1. CaCdPH in P6₃mc: SevenNet-0 (machine-learned potential) bulk elastic modulus 51 GPa
2. Hf₂ZrPd₃Zn₆ in Imm2: DFT-PBEsol bulk elastic modulus 142 GPa
3. Co2WAl in P4/mmm: DFT-PBEsol bulk elastic modulus 250 GPa
4. TiAg2Al in Fm-3m: DFT-HSE06 bulk elastic modulus 123 GPa
5. YSc₃Al₂N₆ in P2/m: SevenNet-0+D3(BJ) (machine-learned potential) bulk elastic modulus 230 GPa
6. Mg₂V₂O₇ in C2/m: DFT-r2SCAN bulk elastic modulus 120 GPa
7. InAl₅As₆ in C222: DFT-HSE06 bulk elastic modulus 73 GPa
8. Zn₄Sn₂TeSe₅ in C2/m: DFT-PBEsol bulk elastic modulus 67 GPa
9. ordered AlP₀.₇₅As₀.₂₅ in R3̄m: MACE-MPA-0 (machine-learned potential) bulk elastic modulus 94 GPa
10. Co₄GaAl₂Sn in Pmmm: PET-OMat-S (machine-learned potential) bulk elastic modulus 156 GPa
11. Be2Zn3CdSeS3Te2 in P1: PET-MAD-S 1.6+D3(BJ) (machine-learned potential) bulk elastic modulus 65 GPa
12. TaMo₃N₄ in P3̄m1: DFT-PBEsol bulk elastic modulus 374 GPa
13. Mg₃Hg₂ZnSe₆ in P3m1: PET-MAD-S 1.6 (machine-learned potential) bulk elastic modulus 48 GPa
14. InAl₂PSb₂ in P3m1: DFT-PBEsol bulk elastic modulus 56 GPa
15. Ta₄W₅ in P3̄m1: DFT-PBEsol bulk elastic modulus 272 GPa
16. LaEr₂In in P4/mmm: MACE-MPA-0 (machine-learned potential) bulk elastic modulus 52 GPa
17. SrMoO₄ in Cmcm: DFT-PBEsol bulk elastic modulus 47 GPa [measured: SrMoO4 (I41/a): bulk modulus = 73 GPa]
18. Ag4CuAl5 in P-6m2: DFT-PBEsol bulk elastic modulus 110 GPa
19. Ca₂AlGa₃Te₈ in Pm: DFT-PBEsol bulk elastic modulus 30 GPa
20. CaMgSi in F4̄3m: DFT-PBEsol bulk elastic modulus 46 GPa
21. Fr₂AuCl₅ in P4/mmm: DFT-HSE06 (remark: doubtful: it relaxed to a cell whose proportions differ from the given one's by over 8%) bulk elastic modulus 9 GPa
22. Hg₃STe₂ in Cmc2₁: DFT-PBEsol bulk elastic modulus 47 GPa
23. Mo₂IrCuAl₂ in F222: PET-OMAD-S (machine-learned potential) bulk elastic modulus 196 GPa
24. SrPd₂Sb in R3̄m: DFT-PBEsol bulk elastic modulus 64 GPa
25. AlZrTa in Cmme: DFT-PBEsol bulk elastic modulus 122 GPa
26. RuCuAl₂ in P6₃mc: MACE-MPA-0 (machine-learned potential) bulk elastic modulus 127 GPa
27. Al2CS in I-42d: DFT-PBEsol bulk elastic modulus 117 GPa
28. TiAlC2 in P4/mmm: DFT (LDA) bulk elastic modulus 240 GPa
29. stannite Cu₂CdSiTe₄: PET-OMAD-S (machine-learned potential) bulk elastic modulus 53 GPa
30. PtAl₆Ge₂ in P6̄2m: PET-OMAD-S (machine-learned potential) bulk elastic modulus 92 GPa
31. RbBeP in P6₃/mmc: DFT-PBEsol bulk elastic modulus 46 GPa
32. Rh₂Ni₃ in Immm: DFT-PBEsol bulk elastic modulus 220 GPa